PBE+U predicts that GdAl3B3 (P63/mmc) has a magnetic moment of 0.00 μB/atom. PBEsol predicts that MnFe2CoNi12 (R-3m) has a magnetic moment of 1.13 μB/atom.